Relaxed structures from a DFT study of Ti substituting for Co at the coincidence interface of B20 CoSi(001) with O-terminated α-quartz SiO2(0001)

They can include metastable forms and reference structures, such as a clean host or a free molecule. Learned potentials proposed many of the starting structures, and made any amorphous part.

A slab (Co80O84Si116Ti, net moment 15.5 μB), relaxed in r2SCAN with the first 53 atoms held:
281
Lattice="8.7644 0 0 -4.3822 17.5288 0 0 0 35.24" pbc="T T F"
Si 1.779 1.91 15.223
Si 1.935 6.838 15.227
Si 5.923 9.866 15.174
Si 1.665 12.05 15.224
Si -2.712 14.77 15.237
Si 5.79 0.029 15.268
Si 5.902 5.007 15.296
O 5.599 11.293 15.894
O 2.257 5.487 15.989
O 2.32 0.68 16.086
O -2.026 13.551 16.119
O 5.605 1.396 16.151
O 0.958 2.953 16.174
O -3.425 15.816 16.23
O 1.158 16.252 16.186
O 5.63 6.295 16.271
O 6.083 8.739 16.335
O 1.351 13.187 16.349
O 1.503 8 16.36
O 1.635 10.843 16.373
O 6.093 3.86 16.478
Si -2.283 12.115 17.011
Si 5.41 2.585 17.376
Si 5.689 7.503 17.513
Co 2.191 9.478 17.699
Si 1.246 11.928 17.727
Si 1.324 3.064 17.773
Si 1.353 16.142 17.834
Si -3.097 16.15 17.826
Co 2.169 0.791 17.932
Co 6.529 5.221 17.875
Co 2.159 5.287 17.875
Si 1.224 7.343 17.906
Co -2.199 9.685 18.043
Co 2.145 14.01 18.05
Co 6.538 0.801 18.093
Co -2.212 14.024 18.121
Si -0.047 0.686 18.599
Si -0.047 5.081 18.567
Si -0.059 9.455 18.641
Si 4.325 13.792 18.649
Co 3.506 2.916 18.703
Si 4.292 5.077 18.677
Si 4.324 9.534 18.676
Co -0.844 11.763 18.687
Si 4.316 0.619 18.761
Co 7.871 2.94 18.836
Co -0.959 7.318 18.767
Co 3.523 7.393 18.766
Si -0.055 13.936 18.759
Co 3.342 11.687 18.855
Co -0.933 16.084 18.909
Co 3.48 16.097 18.883
O 3.841 3.489 6.536
O -0.758 5.763 6.5
O 3.686 8.115 6.61
O -0.444 11.117 6.56
O -0.393 16.179 6.609
O 7.128 1.282 6.722
O 3.471 12.951 6.708
O 6.382 2.268 7.752
O 1.078 4.44 7.755
O 1.136 9.518 7.784
O 2.35 15.026 7.891
O 2.379 5.019 8.036
Si -0.191 5.526 7.993
O 1.034 14.414 8.019
Si 3.523 3.776 8.099
Si 3.521 8.785 8.07
O 2.443 10.081 8.076
Si -0.083 10.646 8.059
Si 3.438 13.759 8.103
Si -0.119 15.635 8.1
Si 7.633 1.361 8.261
O 4.824 14.46 8.54
O 0.283 1.992 8.62
O 4.85 9.463 8.679
O 0.421 6.807 8.758
O -1.33 9.935 8.79
O -1.365 14.908 8.822
O 2.881 2.522 8.906
O 4.748 4.407 8.938
O 7.404 4.903 8.921
O 2.996 7.627 9.073
O 0.453 11.79 9.059
O 0.412 16.812 9.074
O 7.339 0.168 9.293
O 2.973 12.814 9.33
Si 6.133 9.556 9.646
Si -2.732 14.591 9.599
Si 1.498 2.193 9.669
Si 6.108 4.519 9.795
Si 1.605 7.195 9.772
Si 1.653 12.22 10.036
Si 1.651 17.108 10.053
O 6.426 8.143 10.382
O -2.523 13.216 10.428
O 1.635 0.836 10.512
O 6.427 3.101 10.525
O 1.098 8.461 10.641
O 1.168 3.406 10.685
O -3.098 15.75 10.663
O 1.887 5.974 10.791
O 5.812 10.648 10.802
O 2.117 15.763 10.813
O 2.125 10.933 10.897
O 5.863 5.633 10.95
O 5.539 0.684 11.13
O 1.069 13.331 11.067
Si -2.838 12.084 11.516
Si -2.987 17.117 11.493
Si 1.471 4.668 11.627
Si 6.086 7.106 11.559
Si 1.51 9.647 11.631
Si 5.985 2.113 11.729
Si 1.545 14.662 11.84
O 4.74 7.589 12.319
O 4.554 12.423 12.312
O 0.136 10.048 12.375
O 4.406 17.276 12.364
O 4.738 2.746 12.522
O 0.105 4.926 12.46
O -1.694 17.075 12.459
O 2.698 4.41 12.641
O -1.653 12.005 12.636
O 0.277 15.273 12.618
O 7.245 1.9 12.724
O -1.476 7.044 12.659
O 2.623 9.176 12.695
O 2.724 14.289 12.887
Si 8.183 0.794 13.449
Si 3.842 8.398 13.373
Si -0.635 11.011 13.385
Si -0.649 16.324 13.413
Si 3.781 3.595 13.491
Si -0.535 6.004 13.468
Si 3.834 13.281 13.465
O 0.702 1.517 14.086
O 0.284 17.454 14.11
O 0.657 6.79 14.221
O 4.749 9.492 14.164
O 0.44 11.907 14.206
O 4.72 4.653 14.304
O 4.942 14.136 14.267
O -1.428 10.051 14.431
O 3.053 2.635 14.542
O 3.243 7.378 14.459
O 3.067 12.246 14.477
O -1.493 15.45 14.474
O 7.267 0.055 14.585
O 7.304 5.211 14.552
Co 1.251 2.034 20.023
Si 2.148 4.279 20.018
Si 6.477 4.25 20.008
Co 5.62 6.396 20.036
Si 2.137 8.648 20.032
Co 1.223 10.75 19.997
Co 5.621 2.051 20.083
Co 1.257 6.407 20.056
Si 6.483 8.627 20.072
Co 5.625 10.803 20.121
Si -2.288 12.986 20.097
Si 2.108 13.036 20.116
Co -3.169 15.18 20.12
Si -2.28 17.414 20.113
Si 2.13 17.414 20.124
Co 1.239 15.191 20.167
Si 3.478 2.076 20.883
Si 7.874 2.072 20.9
Co 4.374 4.196 20.946
Si -0.89 6.442 20.861
Si 3.492 6.449 20.878
Si -0.913 10.829 20.864
Si 3.488 10.822 20.916
Si 3.486 15.204 20.945
Co 0.023 4.191 20.966
Co 0.01 8.588 20.972
Co 4.386 8.582 20.982
Co 0.007 12.943 21.001
Co 4.361 12.949 21.033
Si -0.917 15.199 20.964
Co 0.007 17.352 21.04
Co 4.375 17.357 21.029
Co 2.166 0.76 22.247
Co 2.181 5.117 22.218
Co 6.567 5.114 22.182
Co -2.209 9.501 22.235
Co 2.182 9.519 22.221
Co 6.567 0.762 22.264
Si 1.31 2.886 22.298
Si 5.668 2.891 22.289
Si 1.313 7.252 22.271
Si 5.697 7.252 22.282
Si 1.292 11.631 22.314
Si 5.696 11.639 22.342
Co -2.224 13.874 22.265
Co 2.187 13.887 22.286
Si -3.097 16.021 22.335
Si 1.291 16.032 22.369
Co 7.791 2.954 23.149
Si -0.071 5.086 23.086
Si 4.316 5.07 23.091
Co -0.936 7.317 23.134
Co 3.454 7.304 23.137
Si -0.085 9.47 23.106
Si 4.332 9.455 23.132
Si -0.08 13.84 23.13
Si -0.078 0.701 23.157
Si 4.275 0.692 23.171
Co 3.442 2.929 23.165
Co -0.935 11.684 23.19
Co 3.422 11.698 23.187
Si 4.322 13.828 23.169
Co -0.973 16.106 23.17
Co 3.411 16.078 23.199
Co 1.243 2.025 24.445
Co 5.604 2.009 24.411
Co 1.254 6.378 24.409
Co 5.642 6.373 24.415
Co 1.288 10.728 24.427
Si 2.124 4.235 24.491
Si 6.513 4.258 24.522
Si 2.166 8.61 24.455
Si 6.528 8.62 24.515
Co 5.637 10.767 24.492
Co 1.291 15.128 24.486
Co -3.16 15.153 24.474
Si -2.256 12.993 24.568
Si 2.14 12.981 24.586
Si -2.291 17.384 24.605
Si 2.099 17.375 24.617
Si -0.954 15.156 25.173
Si 3.472 2.067 25.336
Si 7.879 2.094 25.293
Co -0.006 4.228 25.331
Co 4.38 4.214 25.334
Si 3.531 6.429 25.311
Si -0.863 6.455 25.312
Co 4.406 8.538 25.345
Co 0.008 8.61 25.305
Co -0.025 13.036 25.329
Co 4.301 17.393 25.334
Si 3.502 10.85 25.375
Si -0.803 10.853 25.415
Si 3.526 15.161 25.394
Co -0.037 17.347 25.447
Co 4.371 12.98 25.458
Co 6.479 0.987 26.629
Co 2.175 5.143 26.577
Co 6.57 5.188 26.614
Si 1.327 7.331 26.614
Co 2.269 9.436 26.569
Co -2.16 9.491 26.631
Co 2.138 0.789 26.696
Co -2.185 13.909 26.756
Si 1.253 2.947 26.887
Si 5.678 7.273 26.942
Co 1.052 11.439 26.873
Si 5.756 11.582 26.894
Co 2.248 16.239 26.901
Si 5.633 3.069 26.994
Co 0.208 15.129 27.014
Ti 2.132 13.599 27.135
Co -3.843 16.011 27.262
Si -0.127 0.784 27.431
Si -1.594 16.297 27.38
Si 4.37 0.892 27.493
Co 3.435 3.005 27.463
Co 7.844 2.983 27.454
Si 4.31 5.146 27.525
Co -0.817 7.33 27.498
Co 3.425 7.273 27.489
Si 4.394 9.376 27.538
Co 3.552 11.541 27.542
Si -0.066 5.065 27.589
Si -0.027 9.454 27.57
Si -0.36 13.001 27.622
Si 4.609 13.588 27.756
Si 1.56 6.376 28.743
Si 3.257 15.401 28.744
Si 1.939 10.451 28.751

A slab (Co80O84Si116Ti, net moment 16.7 μB), relaxed in r2SCAN with the first 53 atoms held:
281
Lattice="8.7644 0 0 -4.3822 17.5288 0 0 0 35.24" pbc="T T F"
Si 1.779 1.91 15.223
Si 1.935 6.838 15.227
Si 5.923 9.866 15.174
Si 1.665 12.05 15.224
Si -2.712 14.77 15.237
Si 5.79 0.029 15.268
Si 5.902 5.007 15.296
O 5.599 11.293 15.894
O 2.257 5.487 15.989
O 2.32 0.68 16.086
O -2.026 13.551 16.119
O 5.605 1.396 16.151
O 0.958 2.953 16.174
O -3.425 15.816 16.23
O 1.158 16.252 16.186
O 5.63 6.295 16.271
O 6.083 8.739 16.335
O 1.351 13.187 16.349
O 1.503 8 16.36
O 1.635 10.843 16.373
O 6.093 3.86 16.478
Si -2.283 12.115 17.011
Si 5.41 2.585 17.376
Si 5.689 7.503 17.513
Co 2.191 9.478 17.699
Si 1.246 11.928 17.727
Si 1.324 3.064 17.773
Si 1.353 16.142 17.834
Si -3.097 16.15 17.826
Co 2.169 0.791 17.932
Co 6.529 5.221 17.875
Co 2.159 5.287 17.875
Si 1.224 7.343 17.906
Co -2.199 9.685 18.043
Co 2.145 14.01 18.05
Co 6.538 0.801 18.093
Co -2.212 14.024 18.121
Si -0.047 0.686 18.599
Si -0.047 5.081 18.567
Si -0.059 9.455 18.641
Si 4.325 13.792 18.649
Co 3.506 2.916 18.703
Si 4.292 5.077 18.677
Si 4.324 9.534 18.676
Co -0.844 11.763 18.687
Si 4.316 0.619 18.761
Co 7.871 2.94 18.836
Co -0.959 7.318 18.767
Co 3.523 7.393 18.766
Si -0.055 13.936 18.759
Co 3.342 11.687 18.855
Co -0.933 16.084 18.909
Co 3.48 16.097 18.883
O 3.844 3.495 6.537
O -0.759 5.772 6.503
O 3.69 8.118 6.611
O -0.443 11.119 6.559
O -0.392 16.175 6.607
O 7.131 1.283 6.724
O 3.47 12.955 6.707
O 6.385 2.271 7.751
O 1.079 4.445 7.755
O 1.14 9.522 7.784
O 2.354 15.031 7.893
O 2.38 5.024 8.036
Si -0.19 5.531 7.994
O 1.038 14.42 8.019
Si 3.524 3.781 8.1
Si 3.525 8.789 8.07
O 2.447 10.085 8.076
Si -0.08 10.649 8.059
Si 3.441 13.762 8.103
Si -0.117 15.639 8.099
Si 7.635 1.365 8.263
O 4.829 14.46 8.538
O 0.285 1.997 8.622
O 4.854 9.466 8.68
O 0.423 6.809 8.761
O -1.325 9.937 8.791
O -1.362 14.914 8.825
O 2.883 2.528 8.906
O 4.748 4.413 8.941
O 7.405 4.907 8.921
O 2.999 7.631 9.073
O 0.457 11.795 9.057
O 0.415 16.818 9.072
O 7.341 0.172 9.296
O 2.976 12.817 9.331
Si 6.136 9.559 9.647
Si -2.73 14.596 9.599
Si 1.5 2.197 9.671
Si 6.109 4.523 9.796
Si 1.609 7.197 9.774
Si 1.656 12.222 10.035
Si 1.651 17.113 10.054
O 6.428 8.148 10.385
O -2.521 13.223 10.432
O 1.639 0.841 10.513
O 6.428 3.105 10.526
O 1.101 8.461 10.644
O 1.169 3.41 10.687
O -3.101 15.755 10.66
O 1.895 5.976 10.79
O 5.815 10.654 10.801
O 2.115 15.767 10.814
O 2.126 10.935 10.896
O 5.866 5.637 10.951
O 5.539 0.688 11.13
O 1.071 13.333 11.067
Si -2.837 12.088 11.517
Si -2.987 17.121 11.492
Si 1.471 4.673 11.628
Si 6.085 7.112 11.561
Si 1.51 9.65 11.632
Si 5.983 2.118 11.73
Si 1.545 14.664 11.84
O 4.735 7.595 12.315
O 4.554 12.426 12.311
O 0.133 10.052 12.371
O 4.405 17.282 12.362
O 4.734 2.751 12.518
O 0.102 4.935 12.454
O -1.695 17.075 12.46
O 2.692 4.414 12.649
O -1.655 12.009 12.639
O 0.276 15.273 12.618
O 7.242 1.904 12.727
O -1.482 7.05 12.665
O 2.62 9.183 12.7
O 2.724 14.292 12.887
Si 8.181 0.797 13.449
Si 3.84 8.401 13.373
Si -0.637 11.012 13.385
Si -0.649 16.324 13.413
Si 3.779 3.597 13.492
Si -0.537 6.008 13.468
Si 3.833 13.283 13.465
O 0.701 1.519 14.086
O 0.283 17.455 14.11
O 0.656 6.79 14.221
O 4.749 9.492 14.164
O 0.44 11.907 14.206
O 4.72 4.654 14.304
O 4.942 14.137 14.266
O -1.429 10.052 14.431
O 3.054 2.634 14.542
O 3.242 7.378 14.458
O 3.066 12.247 14.476
O -1.493 15.45 14.475
O 7.266 0.055 14.584
O 7.303 5.211 14.551
Co 1.251 2.035 20.022
Si 6.476 4.248 20.008
Si 2.147 4.277 20.018
Co 5.62 6.395 20.037
Si 2.136 8.647 20.028
Co 1.223 10.75 19.992
Co 5.621 2.05 20.086
Co 1.254 6.404 20.056
Si 6.481 8.626 20.07
Co 5.627 10.805 20.118
Si -2.287 12.989 20.096
Si 2.109 13.037 20.116
Co -3.167 15.182 20.12
Si -2.28 17.415 20.114
Si 2.129 17.412 20.126
Co 1.239 15.189 20.171
Si 3.477 2.075 20.885
Si 7.874 2.071 20.902
Co 4.373 4.195 20.948
Si -0.893 6.439 20.861
Si 3.491 6.447 20.877
Si -0.913 10.829 20.859
Si 3.49 10.821 20.91
Si 3.487 15.203 20.945
Co 0.022 4.191 20.967
Co 0.01 8.584 20.966
Co 4.384 8.579 20.979
Co 0.008 12.948 21.003
Co 4.36 12.95 21.034
Si -0.913 15.203 20.97
Co 0.008 17.351 21.044
Co 4.374 17.357 21.031
Co 2.166 0.76 22.25
Co 2.178 5.115 22.218
Co 6.564 5.113 22.184
Co -2.21 9.497 22.23
Co 2.183 9.517 22.211
Co 6.566 0.761 22.267
Si 1.309 2.885 22.299
Si 5.665 2.892 22.291
Si 1.309 7.247 22.27
Si 5.694 7.248 22.283
Si 1.292 11.628 22.301
Si 5.702 11.641 22.332
Co -2.216 13.879 22.266
Co 2.185 13.883 22.291
Si -3.087 16.025 22.333
Si 1.285 16.025 22.38
Si -0.074 5.087 23.089
Si 4.312 5.069 23.097
Co -0.941 7.317 23.135
Co 3.451 7.299 23.134
Si 4.333 9.444 23.128
Si -0.086 9.463 23.091
Si -0.079 0.702 23.157
Si 4.272 0.692 23.175
Co 3.438 2.932 23.172
Co 7.79 2.959 23.151
Co -0.928 11.687 23.174
Co 3.423 11.693 23.182
Si -0.084 13.841 23.155
Si 4.323 13.831 23.168
Co -0.962 16.097 23.197
Co 3.407 16.072 23.201
Co 1.232 2.033 24.448
Co 5.598 2.018 24.413
Co 1.247 6.381 24.412
Co 5.634 6.377 24.422
Si 2.158 8.607 24.443
Co 1.28 10.721 24.409
Si 2.119 4.237 24.498
Si 6.505 4.263 24.532
Si 6.517 8.612 24.521
Co 5.651 10.758 24.47
Si -2.234 13.021 24.545
Co 1.278 15.11 24.516
Co -3.153 15.17 24.462
Si 2.111 12.934 24.589
Si -2.297 17.389 24.584
Si 2.099 17.398 24.592
Si 7.866 2.099 25.298
Co -0.016 4.238 25.334
Si 3.525 6.435 25.318
Si -0.872 6.462 25.318
Co 4.388 8.543 25.35
Co 0 8.621 25.301
Si 3.51 10.831 25.345
Si -0.928 15.193 25.274
Co 4.307 17.404 25.329
Si 3.478 2.061 25.35
Co 4.373 4.213 25.351
Si -0.798 10.842 25.355
Co 4.449 12.925 25.377
Co -0.08 13.054 25.377
Si 3.563 15.159 25.395
Co -0.046 17.327 25.448
Co 2.228 9.472 26.543
Co 6.455 0.996 26.643
Co 2.171 5.15 26.59
Co 6.556 5.204 26.625
Si 1.321 7.34 26.603
Co -2.153 9.498 26.626
Co 2.111 0.788 26.661
Co 2.299 13.714 26.673
Co -2.248 14.025 26.735
Co 2.157 16.289 26.725
Si 1.245 2.948 26.879
Co 1.123 11.584 26.91
Si 5.673 11.565 26.883
Si 5.616 3.074 27.03
Si 5.668 7.298 26.956
Co -3.952 16.03 27.331
Si -0.134 0.824 27.43
Co 7.83 2.999 27.446
Si -1.646 16.29 27.449
Si 4.323 0.776 27.531
Co 3.427 2.981 27.49
Si 4.297 5.152 27.541
Co 3.408 7.301 27.499
Co -0.819 7.356 27.508
Si 4.363 9.418 27.532
Si 0.015 9.49 27.538
Co 3.504 11.567 27.499
Si -0.868 12.398 27.511
Ti 0.419 14.839 27.506
Si -0.077 5.075 27.589
Si 4.424 13.643 27.611
Si 2.862 15.199 28.549
Si 1.52 6.409 28.742
Si 2.019 10.367 28.741

A slab (Co80O84Si116Ti, net moment 17.5 μB), relaxed in r2SCAN with the first 53 atoms held:
281
Lattice="8.7644 0 0 -4.3822 17.5288 0 0 0 35.24" pbc="T T F"
Si 1.779 1.91 15.223
Si 1.935 6.838 15.227
Si 5.923 9.866 15.174
Si 1.665 12.05 15.224
Si -2.712 14.77 15.237
Si 5.79 0.029 15.268
Si 5.902 5.007 15.296
O 5.599 11.293 15.894
O 2.257 5.487 15.989
O 2.32 0.68 16.086
O -2.026 13.551 16.119
O 5.605 1.396 16.151
O 0.958 2.953 16.174
O -3.425 15.816 16.23
O 1.158 16.252 16.186
O 5.63 6.295 16.271
O 6.083 8.739 16.335
O 1.351 13.187 16.349
O 1.503 8 16.36
O 1.635 10.843 16.373
O 6.093 3.86 16.478
Si -2.283 12.115 17.011
Si 5.41 2.585 17.376
Si 5.689 7.503 17.513
Co 2.191 9.478 17.699
Si 1.246 11.928 17.727
Si 1.324 3.064 17.773
Si 1.353 16.142 17.834
Si -3.097 16.15 17.826
Co 2.169 0.791 17.932
Co 6.529 5.221 17.875
Co 2.159 5.287 17.875
Si 1.224 7.343 17.906
Co -2.199 9.685 18.043
Co 2.145 14.01 18.05
Co 6.538 0.801 18.093
Co -2.212 14.024 18.121
Si -0.047 0.686 18.599
Si -0.047 5.081 18.567
Si -0.059 9.455 18.641
Si 4.325 13.792 18.649
Co 3.506 2.916 18.703
Si 4.292 5.077 18.677
Si 4.324 9.534 18.676
Co -0.844 11.763 18.687
Si 4.316 0.619 18.761
Co 7.871 2.94 18.836
Co -0.959 7.318 18.767
Co 3.523 7.393 18.766
Si -0.055 13.936 18.759
Co 3.342 11.687 18.855
Co -0.933 16.084 18.909
Co 3.48 16.097 18.883
O 3.843 3.49 6.537
O -0.763 5.779 6.507
O 3.692 8.125 6.61
O -0.449 11.115 6.557
O -0.415 16.068 6.571
O 7.138 1.267 6.732
O 3.518 12.846 6.783
O 1.09 4.453 7.745
O 6.398 2.265 7.753
O 1.151 9.532 7.793
O 1.089 14.44 7.924
O 2.41 15.054 7.932
O 2.389 5.029 8.04
Si -0.181 5.534 7.993
Si 3.532 3.785 8.101
Si 3.534 8.799 8.07
O 2.459 10.097 8.076
Si -0.071 10.658 8.057
Si 3.47 13.756 8.112
Si -0.096 15.621 8.085
Si 7.651 1.364 8.267
O 4.858 14.468 8.53
O 0.303 1.998 8.612
O 4.869 9.469 8.673
O 0.433 6.812 8.759
O -1.311 9.951 8.804
O -1.33 14.918 8.845
O 2.896 2.533 8.913
O 4.76 4.419 8.934
O 7.416 4.908 8.922
O 0.472 11.817 9.039
O 0.452 16.806 9.04
O 3.007 7.642 9.073
O 7.364 0.181 9.313
O 2.988 12.824 9.345
Si 6.145 9.568 9.648
Si -2.711 14.603 9.602
Si 1.509 2.206 9.672
Si 6.117 4.528 9.795
Si 1.618 7.203 9.772
Si 1.66 12.23 10.036
Si 1.665 17.113 10.047
O 6.436 8.158 10.389
O -2.511 13.233 10.441
O 1.641 0.855 10.525
O 6.431 3.11 10.527
O 1.104 8.466 10.641
O 1.17 3.425 10.676
O -3.092 15.767 10.653
O 1.904 5.986 10.794
O 5.813 10.663 10.798
O 2.121 15.777 10.828
O 5.871 5.645 10.947
O 2.118 10.942 10.9
O 5.528 0.693 11.109
O 1.069 13.345 11.059
Si -2.835 12.094 11.519
Si -2.984 17.128 11.494
Si 1.473 4.682 11.626
Si 6.086 7.118 11.56
Si 1.507 9.653 11.633
Si 5.979 2.116 11.722
Si 1.545 14.669 11.844
O 4.732 7.6 12.309
O 4.553 12.43 12.31
O 0.102 4.943 12.449
O 0.129 10.05 12.371
O 4.409 17.279 12.366
O 4.733 2.75 12.514
O -1.692 17.079 12.462
O 2.69 4.412 12.649
O -1.656 12.01 12.643
O 0.274 15.272 12.621
O 7.237 1.893 12.72
O -1.486 7.054 12.67
O 2.618 9.188 12.702
O 2.72 14.289 12.892
Si 8.181 0.795 13.449
Si 3.839 8.403 13.371
Si -0.637 11.012 13.387
Si -0.649 16.326 13.415
Si 3.78 3.596 13.491
Si -0.538 6.01 13.468
Si 3.832 13.283 13.467
O 0.699 1.522 14.086
O 0.285 17.456 14.109
O 0.655 6.791 14.223
O 4.75 9.492 14.163
O 0.442 11.906 14.204
O 4.72 4.652 14.303
O 4.941 14.137 14.266
O -1.427 10.051 14.434
O 3.054 2.632 14.541
O 3.241 7.379 14.455
O 3.068 12.245 14.478
O -1.494 15.453 14.476
O 7.267 0.054 14.585
O 7.304 5.21 14.551
Co 1.251 2.032 20.02
Si 6.475 4.248 20.005
Si 2.147 4.277 20.014
Co 5.62 6.396 20.032
Si 2.137 8.651 20.029
Co 1.222 10.753 19.996
Co 5.622 2.049 20.084
Co 1.255 6.406 20.053
Si 6.481 8.628 20.069
Co 5.625 10.807 20.118
Si -2.289 12.99 20.1
Si 2.112 13.037 20.12
Co -3.168 15.182 20.121
Si -2.281 17.412 20.113
Si 2.128 17.41 20.126
Co 1.239 15.187 20.173
Si 3.477 2.073 20.882
Si 7.875 2.068 20.899
Co 4.372 4.194 20.943
Si -0.892 6.44 20.857
Si 3.492 6.448 20.874
Si -0.914 10.832 20.864
Si 3.488 10.825 20.916
Si 3.488 15.201 20.946
Co 0.023 4.189 20.961
Co 0.009 8.587 20.966
Co 4.383 8.582 20.976
Co 0.012 12.946 21.006
Co 4.357 12.95 21.039
Si -0.917 15.201 20.969
Co 0.01 17.349 21.043
Co 4.373 17.352 21.034
Co 2.163 0.757 22.248
Co 2.177 5.116 22.211
Co 6.566 5.113 22.178
Co -2.211 9.498 22.228
Co 2.179 9.523 22.215
Co 6.568 0.759 22.267
Si 1.309 2.881 22.293
Si 5.666 2.892 22.282
Si 1.311 7.251 22.265
Si 5.694 7.25 22.274
Si 1.294 11.637 22.32
Si 5.7 11.642 22.337
Co -2.214 13.871 22.269
Co 2.191 13.896 22.299
Si -3.091 16.018 22.339
Si 1.286 16.026 22.39
Co 7.794 2.956 23.143
Si -0.072 5.086 23.078
Si 4.311 5.069 23.085
Co -0.939 7.312 23.125
Co 3.451 7.301 23.128
Si 4.329 9.449 23.122
Si -0.089 9.471 23.099
Si -0.069 13.845 23.143
Si -0.076 0.693 23.159
Si 4.268 0.694 23.169
Co 3.434 2.93 23.165
Co -0.932 11.685 23.185
Co 3.418 11.704 23.196
Si 4.32 13.822 23.184
Co -0.963 16.103 23.18
Co 3.407 16.076 23.225
Co 5.596 2.02 24.398
Co 1.246 6.377 24.401
Co 5.634 6.373 24.407
Si 2.158 8.604 24.438
Co 1.285 10.725 24.422
Co 1.241 2.015 24.451
Si 2.121 4.239 24.484
Si 6.507 4.263 24.519
Si 6.524 8.613 24.502
Co 5.638 10.752 24.472
Co 1.309 15.132 24.541
Co -3.162 15.153 24.465
Si -2.246 12.989 24.575
Si -2.296 17.372 24.6
Si 2.093 17.385 24.61
Si 2.16 12.965 24.678
Si -0.973 15.148 25.189
Si 3.477 2.075 25.346
Si 7.895 2.109 25.28
Co -0.008 4.235 25.323
Co 4.371 4.222 25.33
Si 3.522 6.434 25.307
Si -0.874 6.453 25.305
Co 4.401 8.536 25.338
Co 0.002 8.595 25.283
Co -0.024 13.028 25.33
Si 3.515 10.816 25.36
Si -0.786 10.853 25.424
Co 4.405 12.934 25.42
Co -0.039 17.357 25.45
Co 4.296 17.376 25.356
Si 3.556 15.143 25.452
Co 2.24 9.425 26.548
Co 6.463 1.052 26.581
Co 2.162 5.149 26.572
Co 6.554 5.199 26.611
Si 1.307 7.326 26.614
Co -2.161 9.491 26.608
Co 2.124 0.789 26.676
Co 1.146 11.497 26.842
Co -2.182 13.852 26.758
Si 1.235 2.946 26.892
Si 5.665 7.287 26.944
Si 5.754 11.568 26.907
Co 2.242 13.782 26.898
Si 5.602 3.108 27.019
Co 0.206 15.115 27.005
Ti 2.134 16.422 27.261
Si -0.137 0.792 27.45
Co 7.823 2.996 27.436
Co -3.916 15.961 27.383
Si -1.561 16.304 27.397
Si 4.356 0.917 27.528
Co 3.414 3.022 27.467
Si 4.29 5.167 27.523
Co -0.834 7.343 27.485
Co 3.411 7.29 27.484
Si 4.381 9.404 27.529
Si -0.034 9.488 27.519
Co 3.506 11.516 27.503
Si -0.081 5.081 27.582
Si -0.223 13.045 27.625
Si 4.55 13.531 27.697
Si 1.572 6.365 28.739
Si 1.931 10.399 28.737
Si 3.214 14.895 28.934
